DD-RSH-CAM gives a phosphorus dopant on a sulfur site in orthorhombic AsS [Pbcn] (crystallographic site 8d, x/a = 0.12, y/b = 0.07, z/c = 0.67) a transition level ε(-1/+1) measured from the VBM of 0.26 eV and a transition level ε(-1/+1) measured down from the CBM of 1.01 eV.

r2SCAN with HSE06 band edges gives a nitrogen dopant on an oxygen site in trigonal Bi2Mg4O9 [P-3c1] (Wyckoff 6f, x = 0.3, y = 0, z = 0.25) a transition level ε(+2/+3) measured from the VBM of 1.38 eV, a transition level ε(+2/+3) measured down from the CBM of 1.47 eV, a transition level ε(-1/0) measured from the VBM of 2.24 eV and a transition level ε(-1/0) measured down from the CBM of 0.61 eV.

r2SCAN with HSE06 band edges gives Mg on Ca's site in CaF2 [Pnma] (remark: further charges may be stable) a transition level ε(0/+1) measured from the VBM of 2.20 eV, a transition level ε(0/+1) measured down from the CBM of 7.82 eV, a transition level ε(-2/0) measured from the VBM of 9.26 eV and a transition level ε(-2/0) measured down from the CBM of 0.76 eV.

r2SCAN with HSE06 band edges gives an aluminum dopant on a magnesium site in diopside (CaMgSi2O6) (remark: further charges may be stable) a transition level ε(-1/+1) measured from the VBM of 5.96 eV and a transition level ε(-1/+1) measured down from the CBM of 1.05 eV.

r2SCAN+rVV10 with HSE06 band edges predicts that hydrogen at an interstitial site in orthorhombic Ca3In2As4 [Pnnm] has a transition level ε(-1/+1) measured from the VBM of 0.58 eV and a transition level ε(-1/+1) measured down from the CBM of 0.29 eV.

r2SCAN+rVV10 with HSE06 band edges gives a tantalum dopant on a titanium site in rhombohedral TiS2 [R-3m] a transition level ε(0/+1) measured from the VBM of 0.65 eV and a transition level ε(0/+1) measured down from the CBM of 0.00 eV.

HSE06 hybrid DFT gives an oxygen dopant on a fluorine site in monoclinic Rb2NaAl6F21 [C2] (4c site (0.03, 0.65, 0.29)) (remark: By its imaginary polar vibration the perfect crystal would distort at 0 K, and these numbers are for the undistorted form) a transition level ε(0/+1) measured from the VBM of 1.54 eV, a transition level ε(0/+1) measured down from the CBM of 8.02 eV, a transition level ε(-1/0) measured from the VBM of 4.31 eV and a transition level ε(-1/0) measured down from the CBM of 5.26 eV.

HSE06 hybrid DFT gives N on O's site in SnGeO4 [Cmmm] (site 4h at 0.21 0 0.5) (remark: further charges may be stable) a transition level ε(-1/0) measured from the VBM of 2.19 eV and a transition level ε(-1/0) measured down from the CBM of 0.78 eV.

HSE06 hybrid DFT predicts that an oxygen dopant on an iodine site in monoclinic Ba3S4I2 [C2/c] (remark: further charges may be stable) has a transition level ε(0/+1) measured from the VBM of 0.26 eV, a transition level ε(0/+1) measured down from the CBM of 2.99 eV, a transition level ε(-1/0) measured from the VBM of 0.74 eV and a transition level ε(-1/0) measured down from the CBM of 2.51 eV.

HSE06 hybrid DFT predicts that a magnesium dopant on a terbium site in rhombohedral KTbS2 [R-3m] (remark: 4f levels left out) has a transition level ε(-1/+1) measured from the VBM of 0.68 eV and a transition level ε(-1/+1) measured down from the CBM of 2.52 eV.

HSE06 hybrid DFT gives a copper antisite on the indium site in tetragonal Cu2InAlS4 [I-4] a transition level ε(-1/0) measured from the VBM of 0.43 eV, a transition level ε(-1/0) measured down from the CBM of 1.64 eV, a transition level ε(-2/-1) measured from the VBM of 1.23 eV and a transition level ε(-2/-1) measured down from the CBM of 0.84 eV.

r2SCAN with HSE06 band edges predicts that a magnesium dopant on a scandium site in tetragonal ScGeSbO6 [P4_2nm] (remark: further charges may be stable) has a transition level ε(-1/0) measured from the VBM of 0.82 eV and a transition level ε(-1/0) measured down from the CBM of 2.97 eV.